First-principles data

## zinc-blende InP, C_In, q = -1, C relaxed off-site, no electron–phonon scattering, defect density 1e20 cm⁻³
PBEsol (partly with r2SCAN force constants) + T-matrix and Boltzmann transport results
remark: the same calculation in r2SCAN missed its lab check on dopants that give free carriers; the defect's scattering is probably a little low; rough, as its electronic state depends on the k-points; the force constants are rough
lattice thermal conductivity at 300 K (free paths limited by boundaries to 20 nm): 2.84 W/(m K)
lattice thermal conductivity at 300 K (free paths limited by boundaries to 100 nm): 5.10 W/(m K)
lattice thermal conductivity at 300 K (free paths limited by boundaries to 1000 nm): 9.03 W/(m K)

## gaseous Ta(CH3)3ClI
ωB97X-D3(BJ) results
dipole moment: 0.22 D

## reaction Mo(cyclo[CCHCHCHCH])(Cp)* → Mo(Cp)* + cyclo[CCHCHCHCH]* on Mo/N-terminated β-Mo2N(001)
harmonic transition-state theory on rev-vdW-DF2 results
remark: this method missed its lab check on barriers; an adsorbate's ring lies on the surface, and has nearly left its metal; the saddle has no imaginary mode on a rigid slab; the barrier may be too low, as DFT didn't follow the whole path; the barrier may be far too high, as the path may not begin at the reactant's lowest pose
log10 of the forward rate constant in s⁻¹ (200 °C): -0.9
log10 of the forward rate constant in s⁻¹ (300 °C): 1.7
log10 of the forward rate constant in s⁻¹ (400 °C): 3.5

## CHCHC* → C2H2* + C* on Rh(100)
rev-vdW-DF2 results
C-C distance in the transition state (breaking bond): 1.74 Å
magnitude of the transition state's imaginary frequency (rigid slab): 332 cm-1
net Bader charge on the adsorbate in the transition state: -0.73 e
zero-point correction to the forward barrier: -0.08 eV

## alpha-Al2O3 (R-3c), Ca on Al's site next to N on O's site, charge +1, spin 1/2, about C1 symmetry, nucleus: Al with 4 O at 1.75 to 2.13 Å and 1 N at 1.88 Å, 1.88 Å from the atom with the most spin
hybrid DFT (HSE06) results
remark: this charge is never the stable one; the isotropic part lacks core polarization
isotropic ²⁷Al hyperfine coupling a: -5.39 MHz
axial ²⁷Al hyperfine coupling b (A∥ = a + 2b): 2.34 MHz

## Ta2AlC (P63/mmc), Na interstitial migration
RPBE on r2SCAN geometries results
remark: not checked against measurements
migration barrier (within the (001) plane): 0.19 eV
upper bound on the migration barrier (in all three dimensions): 8.33 eV
solution energy at the highest saddle (against bulk Na): 4.98 eV

## breaking of the Si-B bond in SiH2(OH)-BH3⁻ by NH2O⁻ in aqueous solution, with the anion as a cluster model of boron-doped silicon, 3 extra explicit H2O, [etchant] = 1 M, direct route, no adduct
ωB97M-V/SMD//B3LYP-D4 results
remark: this method missed its lab check; the change with temperature is unreliable; continuum solvation is poor at so high a charge
Gibbs energy barrier at 80 °C (largest rise from the reactants or any minimum reached first): 138.2 kJ/mol
log10 of the Eyring rate per bond in s⁻¹ (80 °C, 1 mol/L of etchant): -7.6

## monoclinic HfO2 (P21/c), W on Hf's site next to a vacancy of Hf, net spin 1 μB at charge +1 and 0 μB at charge 0, in a metastable form at charge 0
DFT (r2SCAN) results
remark: one charge is never the lowest (negative U); such barriers missed their lab check, and real ones can be far lower
classical capture barrier from the configuration-coordinate curves (electron capture at charge +1): 1.65 eV

## a single Ge adatom on Al(100)
RPBE results
remark: the same calculation in r2SCAN+rVV10 missed its lab check on barriers
hopping diffusion barrier in the easiest direction: 0.725 eV

## rutile SnO2 (P42/mnm), Nb_Sn-Va_Sn associate, minimum-energy configuration at every charge state
DFT (r2SCAN) results
remark: not checked against measurements
relaxation volume (charge -2, Fermi level at the valence band top): 6.1 Å³
relaxation volume (charge -2, Fermi level at the conduction band bottom): -11.0 Å³

## α-quartz SiO2 (P3221), Ga on Si's site next to interstitial Li, in its lowest form at each charge
hybrid DFT (HSE06) results
remark: not checked against measurements
relaxation volume (charge +1, Fermi level at the valence band top): 13.3 Å³
relaxation volume (charge +1, Fermi level at the conduction band bottom): 30.1 Å³

## (Mg, Ta)-codoped t-ZrO2 (P42/nmc) with dopants on 6.25% and 12.5% of cation sites, respectively, zero pressure, one Zr26Ta4Mg2O64 SQS
r2SCAN+rVV10 results
mean Bader charge of Ta: 3.03 e
mean Bader charge of Zr: 2.69 e
mean Bader charge of Mg: 1.77 e
mean Bader charge of O: -1.34 e

## pristine (111) facet of Ag, ordered monolayer of the carboxylic acid C12H25NO2 (R-COOH → RCOO* + ½ H2, R = 11-aminoundecyl), grafting density 3.97 molecules/nm², 2 per simulation cell
r2SCAN+rVV10 on rev-vdW-DF2 geometries results
remark: this kind of calculation missed its lab check; such changes were mostly too negative
change in work function on coating: -0.91 eV

## distorted form of the adsorbate-free c-TaN(100) surface, Cl atom (bonded to Ta of the surface) of the adsorbed product of the step MoO2Cl2 → MoO2Cl* + Cl*, 0.65 nm⁻² coverage
r2SCAN ΔSCF on r2SCAN+rVV10 geometries results
remark: its lab check passed, but had no case like this; the thin slab distorts; the surface is metastable, as it has a lower form; the program warned about the relaxation's electronic state; the slab is probably too thin, so it may be 0.4 eV off; the product may have lower forms
core-level Cl 2p3/2 binding energy (from the Fermi level, calibrated to one measured line): 198.25 eV

## wurtzite GaN (P63mc), Sr on Ga's site, charge +1, spin 1, about Cs symmetry, nucleus: Ga with 4 N at 1.93 to 1.95 Å, 4.64 Å from the atom with the most spin, mean of 2 alike
PBEsol on HSE06 geometries results
quadrupole coupling eQVzz/h of ⁶⁹Ga: -4.58 MHz
net spin on the atom (in its Voronoi cell): 0.004 electrons

## surface reaction Al(C2H5)Cl* → Al(C2H5)* + Cl* over θ-CuAl2(101) (Al/Cu termination)
optB88-vdW//rev-vdW-DF2 results
remark: this method puts whole depositions too far uphill
reaction energy (each species adsorbed separately): 0.09 eV

## SiO2 on a 4H-SiC(11-20) substrate, Si atom (bonded to 2 O at 1.62 to 1.68 Å, 1 C at 1.94 Å and 1 Si at 2.43 Å; 1.3 Å from the defect's centre; 0.6 Å into the amorphous SiO2 from the interface) at an O vacancy (charge 0; 0.6 Å into the amorphous SiO2 from the interface) in a stack
r2SCAN ΔSCF on HSE06 geometries results
remark: atoms' shifts narrowly missed their lab check; one small model of the interface; the frozen core made Si's shifts 12% too large in test molecules
core-level Si 2p binding-energy shift (relative to the same atom without the defect): -0.68 eV

## aqueous [Fe(C6H15NO3)(H2O)5]³⁺, octahedral, sextet, ligand bound by 1 alcohol O, protonated at alcohol O ×2 and amine N; ligand, in any protonation state: triethanolamine
B3LYP-D4/C-PCM with 12 explicit outer waters results
mean bond length from Fe to the ligand's alcohol O: 1.868 Å
mean bond length from Fe to water: 2.090 Å
number of hydrogen bonds donated to the outer waters: 10
number of hydrogen bonds accepted from the outer waters: 4

## diamond-cubic Ge, Bi_Ge-Ga_Ge associate, at the measured lattice, charge 0, atom: Bi with 1 Ga at 2.68 Å and 3 Ge at 2.68 Å, part of the defect
HSE06 ΔSCF on r2SCAN geometries results
remark: such values missed their lab check, which had only other elements; one k-point can split like atoms by about 0.3 eV; the frozen core may make Bi's shifts too large
core-level Bi 4f binding-energy shift (relative to Bi on Ge's site at charge +1): -0.45 eV

## MeOH adsorbed on bare 4H-SiC(11-20), coverage 0.93 per nm², reacted: split into CH3O (on Si) and H (on C), 1 O-H bond opened
HSE06-D3//r2SCAN+rVV10 results
remark: the same calculation in r2SCAN+rVV10 missed its lab check; other products may be lower
reactive adsorption energy from the gas (negative if exothermic): -3.39 eV

## HfSiO4 (I41/amd), vacancy of O next to a vacancy of O, charge -2
DFT (r2SCAN) results
remark: the vacancy's electrons may be shared out unevenly
Bader charge of O (mean over 2 atoms 3.1 Å from the defect's centre): -1.48 e
Bader charge of O (one atom 3.3 Å from the defect's centre): -1.50 e
Bader charge of O (mean over 3 atoms 3.5 Å from the defect's centre): -1.49 e
Bader charge of Hf (one atom 3.5 Å from the defect's centre): 2.45 e
Bader charge of O (one atom 3.7 Å from the defect's centre): -1.45 e
Bader charge of O (one atom 4.1 Å from the defect's centre): -1.49 e

## C (Fd-3m), Au on C's site, net spin 2 μB at charge -1 and 1 μB at charge -2
DD-r2SCAN results
transition level above valence band (-1/-2): 4.80 eV
transition level below conduction band (-1/-2): 0.79 eV

## Si–N bond-breaking reaction with two HF in aqueous etching of SiCN, modeled by the Si(CH3)(OH)2-NHSiH3 cluster, associative route in 1 M pre-associated etchant with 3 extra explicit solvent waters
ωB97M-V/C-PCM//B3LYP-D4 results
remark: this method missed its lab check; the change with temperature is unreliable; ωB97M-V's Si-N barriers are far below those from measured etch rates
log10 of the Eyring rate per bond in s⁻¹ (80 °C, 1 mol/L of preassociated etchant): 5.2

## Mo2C (Pbcn), Zr migration by the vacancy mechanism, on Mo's site, paired with a vacancy of Mo, axes a < c < b
RPBE on r2SCAN geometries results
remark: the same calculation in r2SCAN missed its lab check
activation energy of diffusion at a fixed vacancy concentration: 2.54 eV